First-principles data

At the rev-vdW-DF2 level, the Ru(10-15) surface reaction Ru(acac)3* → Ru(CH3C(O)CHC(CH2)O)(acac)2* + H* (acac: acetylacetonate) shows a C-H bond length in the transition state (breaking bond) of 1.48 Å, a magnitude of the imaginary frequency at the transition state in the rigid-slab approximation of 1013 1/cm, a q_ads(TS), net Bader charge of -1.40 e and a zero-point energy contribution to the forward activation barrier of -0.16 eV.